First-principles data

Calculations on Ni4PtRh5 (P3m1, trigonal) (-3.6% uniaxial strain along [0001]) with PBEsol+DMFT yield a largest local d moment surviving at long times in the paramagnet of 0.305 μB, a largest equal-time local magnetic moment of any d shell of 1.314 μB and a mass enhancement factor of 1.566.